First-principles data

orthorhombic holmium aluminate | r²SCANh, of the electrons alone, at long wavelengths | birefringence: 0.031 | refractive index (RI): 1.923
rock-salt RbF (space group Fm-3m) | r²SCAN0, of the electrons alone, at long wavelengths | birefringence: 0.000 | refractive index (RI): 1.404; vs expt.: refractive index = 1.39 (rocksalt, single crystal)
ordered Cd0.5Zn0.5Te (space group I-42d) | r²SCAN, of the electrons alone, at long wavelengths | birefringence: 0.022 | refractive index (RI): 2.775
barium ditelluride (space group I4/mcm) | HSE06, of the electrons alone, at long wavelengths | birefringence: 0.513 | refractive index (RI): 2.649
ZrGe7O16 (space group Immm) | HSE06, of the electrons alone, at long wavelengths | birefringence: 0.098 | refractive index (RI): 1.993
betaII-lithium zinc silicate | r²SCAN+U, of the electrons alone, at long wavelengths | birefringence: 0.067 | refractive index (RI): 1.692
Li2SnTeO6 (space group Pnn2) | HSE06, of the electrons alone, at long wavelengths | birefringence: 0.117 | refractive index (RI): 1.835
Ba3Ta2O8 (space group R-3m) | r²SCANh, of the electrons alone, at long wavelengths | birefringence: 0.029 | refractive index (RI): 1.833
Sr4As2O (space group I4/mmm) | r²SCANh, of the electrons alone, at long wavelengths | birefringence: 0.077 | refractive index (RI): 2.528
Pr2CuFeO6 (space group P2_1/c) | PBEsol+U, on the structure from r²SCAN+U, of the electrons alone, at long wavelengths | birefringence: 0.247 | refractive index (RI): 4.646
BaCa3La2Sb2O12 (space group P1) | r²SCANh, of the electrons alone, at long wavelengths | birefringence: 0.024 | refractive index (RI): 1.929
Ga4Sb3As (space group I-42m) | r²SCAN, of the electrons alone, at long wavelengths | birefringence: 0.015 | refractive index (RI): 3.813